First-principles data

According to HISS, a V_O–N complex near the interface of SiO2 with Si(001), model 3 (in the silicon, 0.3 Å away from interface 1) (remark: one site in one model; includes a wider rearrangement of the stack; its depth differs with its charge; not checked against measurements) has an E(products) − E(reactants) for passivation by atom exchange with molecular N2, with εF at silicon midgap of -1.04 eV and a ΔE_rxn for passivation (NH3 in, 3/2 H2 out, EF at Si midgap, neg. = exothermic) of 0.18 eV.
According to HSE06, O vacancy with added N near the amorphous Al2O3/amorphous InGaZnO4 interface (a-InGaZnO4 side of interface 2, d = 2.5 Å) (remark: one site in one model; a nearby site is lower; a lower state of another sort isn't counted; a lower structure may be missing; the defect moves or rebonds away from this site; an unsure charge correction; not checked against measurements) has a ΔE_pass relative to N2 molecules, EF at mid-gap of a-InGaZnO4 (negative = exothermic) of -1.00 eV and a passivation reaction energy with NH3 as source and 3/2 H2 as by-product, EF at mid-gap of amorphous InGaZnO4 (negative if exothermic) of 0.11 eV.
According to r2SCAN, an O vacancy with added N near the interface of amorphous HfO2 on amorphous SiO2 (2.7 Å into the amorphous HfO2 from interface 1) (remark: one site in one model; includes a wider rearrangement of the stack; a lower structure may be missing; not checked against measurements) has a ΔE_pass relative to N2 molecules, EF at mid-gap of a-HfO2 (negative = exothermic) of 0.15 eV and a passivation reaction energy with NH3 as source and 3/2 H2 as by-product, EF at mid-gap of amorphous HfO2 (negative if exothermic) of 1.14 eV.